DFT results

When the (110) AlMo surface (Fd-3m, #227) (d_slab = 6.5 Å) is calculated with HSEsol, the calculated VBM–CBM gap is 0.0 eV.

Experimentally, bulk Co3Si (phase not stated) has a band gap of 0 eV (metallic, no gap). When the (100) Co3Si surface (Pmmn, #59) (d_slab = 5.9 Å) is calculated with GGA-PBEsol, the calculated VBM–CBM gap is 0.0 eV.